{"formula": "monoclinic strontium ruthenium tantalum oxide (Sr2RuTaO6)", "sg": "P21/c", "case": "neutral O vacancy, O-rich chemical potentials", "xc": "DFT-r2SCAN", "formation energy E_f [eV]": 5.08}
{"formula": "triclinic calcium hafnium nitride (Ca4HfN4)", "sg": "P-1", "case": "neutral N vacancy, N-rich chemical potentials", "xc": "DFT-r2SCAN", "formation energy E_f [eV]": 2.98}